Calculated properties

Task: estimate the LDA result for the Cd₂PbSe₃ (010) surface (C2/c, #15) (slab thickness = 12.3 Å).
Answer: ionization potential (IP) 4.92 eV

Task: estimate the PBEsol result for the Pb₆STe₅ (101̄0) surface (P3̄m1, #164) (slab thickness = 7.8 Å).
Answer: ionization potential (IP) 4.66 eV

Q: What does WC give for the (110) surface of MgZnS2 (Pmn21) (10.1 Å film)?
A: The ionization potential (IP) is 6.15 eV.

Q: What does HSE06@PBE give for the matlockite-type YOCl (100) surface (slab thickness = 9.7 Å)?
A: The ionization potential (IP) is 7.06 eV.

Q: What does PBEsol give for a (100)-oriented film of Tl₂BeSiTe₄ (ca. 8 Å thick, in the ordered crystal's own setting, outermost Te sites occupied by Se)?
A: The ionization potential (IP) is 5.65 eV.

Q: What does r2SCAN give for the Ti₂Al₂BaO₈ (101̄1) surface (P3̄, #147) (slab thickness = 4.1 Å)?
A: The ionization potential (IP) is 6.70 eV.

Task: estimate the PBEsol result for the (11-20) surface of Ba2TlPCl2 (P-6m2) (4.4 Å film).
Answer: ionization potential (IP) 2.89 eV

Q: What does PBEsol give for the AgLaCaTe₃ (010) surface (P2₁/m, #11) (slab thickness = 10.8 Å)?
A: The ionization potential (IP) is 4.75 eV.